Relaxed structures from a DFT study of C2H4 adsorbed on Ir(211) precovered with 4.4 CO per nm²

They can include metastable forms and reference structures, such as a clean host or a free molecule. Learned potentials proposed many of the starting structures, and made any amorphous part.

A slab (C10H4Ir120O8), relaxed in rev-vdW-DF2 with the first 60 atoms held:
142
Lattice="13.643 0 0 -2.7286 13.3674 0 0 0 25" pbc="T T F"
Ir 6.822 0 6
Ir -0.273 1.337 6
Ir 6.276 2.674 6
Ir -0.819 4.01 6
Ir 5.73 5.347 6
Ir -1.364 6.684 6
Ir 5.184 8.02 6
Ir -1.91 9.357 6
Ir 4.639 10.694 6
Ir -2.456 12.031 6
Ir 2.183 0.446 6.788
Ir 8.732 1.782 6.788
Ir 1.637 3.119 6.788
Ir 8.186 4.456 6.788
Ir 1.091 5.792 6.788
Ir 7.64 7.129 6.788
Ir 0.546 8.466 6.788
Ir 7.094 9.803 6.788
Ir 0 11.139 6.788
Ir 6.549 12.476 6.788
Ir 11.187 0.891 7.575
Ir 4.093 2.228 7.575
Ir 10.642 3.565 7.575
Ir 3.547 4.901 7.575
Ir 10.096 6.238 7.575
Ir 3.002 7.575 7.575
Ir 9.55 8.912 7.575
Ir 2.456 10.248 7.575
Ir 9.004 11.585 7.575
Ir 1.91 12.922 7.575
Ir 0 0 8.363
Ir 6.549 1.337 8.363
Ir -0.546 2.674 8.363
Ir 6.003 4.01 8.363
Ir -1.091 5.347 8.363
Ir 5.457 6.684 8.363
Ir -1.637 8.02 8.363
Ir 4.912 9.357 8.363
Ir -2.183 10.694 8.363
Ir 4.366 12.031 8.363
Ir 9.004 0.446 9.151
Ir 1.91 1.782 9.151
Ir 8.459 3.119 9.151
Ir 1.364 4.456 9.151
Ir 7.913 5.792 9.151
Ir 0.819 7.129 9.151
Ir 7.367 8.466 9.151
Ir 0.273 9.803 9.151
Ir 6.822 11.139 9.151
Ir -0.273 12.476 9.151
Ir 4.366 0.891 9.938
Ir 10.914 2.228 9.938
Ir 3.82 3.565 9.938
Ir 10.369 4.901 9.938
Ir 3.274 6.238 9.938
Ir 9.823 7.575 9.938
Ir 2.729 8.912 9.938
Ir 9.277 10.248 9.938
Ir 2.183 11.585 9.938
Ir 8.732 12.922 9.938
Ir 13.341 1.337 10.713
Ir 6.253 2.672 10.711
Ir 12.796 4.006 10.722
Ir 5.703 5.345 10.723
Ir 12.249 6.68 10.72
Ir 5.156 8.016 10.727
Ir 11.715 9.353 10.71
Ir 4.611 10.686 10.724
Ir 11.161 12.022 10.704
Ir 4.07 13.362 10.713
Ir 2.147 0.438 11.46
Ir 8.708 1.782 11.461
Ir 1.614 3.122 11.462
Ir 8.166 4.458 11.472
Ir 1.069 5.791 11.467
Ir 7.618 7.134 11.489
Ir 0.525 8.458 11.469
Ir 7.072 9.78 11.48
Ir -0.027 11.128 11.466
Ir 6.523 12.472 11.46
Ir 11.2 0.911 12.287
Ir 4.102 2.23 12.267
Ir 10.645 3.573 12.303
Ir 3.552 4.901 12.312
Ir 10.097 6.242 12.306
Ir 2.999 7.574 12.314
Ir 9.553 8.901 12.287
Ir 2.46 10.252 12.312
Ir 9.021 11.584 12.268
Ir 1.917 12.927 12.266
Ir 0.002 0.003 13.101
Ir 6.554 1.335 13.124
Ir -0.539 2.679 13.124
Ir 6.007 4.006 13.115
Ir -1.087 5.347 13.12
Ir 5.449 6.671 13.093
Ir -1.634 8.019 13.117
Ir 4.899 9.37 13.089
Ir 11.458 10.691 13.121
Ir 4.375 12.037 13.116
Ir 8.981 0.438 13.782
Ir 1.877 1.768 13.775
Ir 8.412 3.108 13.778
Ir 1.321 4.444 13.781
Ir 7.876 5.767 13.781
Ir 0.774 7.122 13.786
Ir 0.223 9.799 13.78
Ir 6.799 11.154 13.778
Ir -0.307 12.477 13.775
Ir 7.29 8.456 14
Ir 4.258 0.87 14.493
Ir 9.197 10.292 14.541
Ir 8.639 12.873 14.533
Ir 10.85 2.213 14.587
Ir 3.759 3.521 14.59
Ir 10.285 4.882 14.601
Ir 3.194 6.216 14.599
Ir 9.816 7.566 14.59
Ir 2.643 8.903 14.598
Ir 2.114 11.604 14.587
C 6.684 8.322 15.743
C 11.033 2.001 16.423
C 4.076 3.102 16.381
C 10.123 7.911 16.387
H 11.044 10.836 16.366
C 9.972 11.075 16.354
C 2.25 12.132 16.372
C 9.638 12.511 16.367
H 10.494 13.199 16.396
C 10.269 4.905 16.465
C 3.327 6.103 16.455
C 2.7 9.071 16.454
O 6.316 8.247 16.835
H 9.412 10.473 17.087
H 8.867 12.79 17.102
O 4.283 2.889 17.5
O 10.361 8.111 17.505
O 2.366 12.418 17.488
O 11.163 1.883 17.568
O 10.254 4.917 17.62
O 3.42 6.047 17.606
O 2.748 9.165 17.605
